Computed values

Task: estimate the r²SCAN+rVV10 result for BaP (space group No. 189).
Answer: crystal density 4.23 g/cm³, E_compound − E_competing phases 3 meV atom⁻¹ and cohesive energy 4.13 eV per atom

Q: What does HSE06 hybrid DFT give for Ra2LaTaO6 (space group No. 148)?
A: The theoretical band gap is 5.04 eV.

Task: estimate the r2SCAN meta-GGA result for Mn2TaO6 (space group No. 102).
Answer: G-modulus 87 GPa and elastic modulus (E) 230 GPa

Task: estimate the r2SCAN meta-GGA result for Mg2CoPd (space group No. 225).
Answer: total magnetic moment per atom 0.00 μB per atom